Calculated properties

Tl2CdGeTe4 (space group I-42m)
functional: r²SCAN
total magnetic moment per atom: 0.00 μ_B/atom

CdHg₂Se₂S (space group P3m1)
functional: r²SCAN+rVV10
incompressibility: 56 GPa

MoMg₇Li₈Rb₈O₁₆ (space group P1)
functional: r²SCAN
elastic shear modulus: 23 GPa
Young's modulus E: 61 GPa

(101̄) ScBiSe₃ surface (space group P2₁/m)
functional: the study of adsorption in HSE06 (starting from r²SCAN+rVV10's structures)
HSE06 adsorption energy of O: 1.44 eV
HSE06 adsorption energy of S: 0.72 eV
oxygen adsorption energy minus sulfur adsorption energy with the HSE06 hybrid functional: 0.73 eV

TiO(SO4) (space group P212121)
functional: r²SCAN
formation enthalpy: -2.22 eV atom⁻¹
experimental value: TiO(SO4) (phase not stated): formation enthalpy = -1637 kJ/mol, or -2.4238 eV/atom (298 K)

Ca2FeRuSi2 (space group P-4m2)
functional: r²SCAN+rVV10
total magnetic moment per atom: 0.00 μ_B/atom

CrBi₈Ca₈K₇Cl₄₈ (space group P1)
functional: HSEsol
calculated density: 2.96 g/cm3
decomposition energy (negative if stable): 30 meV atom⁻¹

PrMn2O5 (space group Pbam), (100) surface
functional: r²SCAN+U
NH₃ adsorption energy (ΔE_ads) at a cationic metal or metalloid center: -1.07 eV

InZnAsSe (space group R3m)
functional: r²SCAN
formation enthalpy: -0.57 eV atom⁻¹

hübnerite (WMnO₄)
functional: HSE
computed direct band gap: 3.18 eV
computed band gap with SOC: 3.06 eV

(321) AlTi₂ surface (space group I4/mcm)
functional: r²SCAN
work function: 3.80 eV

Ho2TaPt9 (space group P4/mmm)
functional: r²SCAN
elastic shear modulus: 95 GPa
Young's modulus E: 249 GPa

Al₂SrTe₄ (space group P4/nbm)
functional: r²SCAN
volume per atom: 33.8 Å3/atom

Ti₃Hf₅N (space group P6₃/mcm), no spin
functional: r²SCAN
volume per atom: 18.4 Å3/atom

WZr₈Hf₇O₃₂ (space group I4̄2m)
functional: r²SCAN
volume per atom: 11.1 Å3/atom

(110) AlCu₂BSe₄ surface (space group I4̄)
functional: r²SCAN
remark: perhaps lowered by a distortion
specific surface energy: 0.76 J/m2